tetragonal AgNi<sub>5</sub>Te<sub>8</sub> (#119), neutral Ni vacancy (4-fold site), 28-atom cell | PBEsol+DMFT | largest lasting moment of a d shell in the paramagnet: 0.110 μB | largest instantaneous moment of a d shell: 1.018 μB
L10 VPt, (110) surface plane, 17.0 Å film | r²SCAN | mean distance to the nearest neighbour: 2.649 Å | distance between the film's outermost nuclei: 15.09 Å | shortest distance between two atoms: 2.569 Å